(010)-oriented Cr1 Mo1 surface (#65), thickness t = 6.4 Å | GGA-PBEsol (remark: doubtful) | specific surface energy 3.12 J/m²
(110)-oriented La1 Ni1 Sc2 surface (#123), thickness t = 6.9 Å | GGA-PBEsol | specific surface energy 1.16 J/m²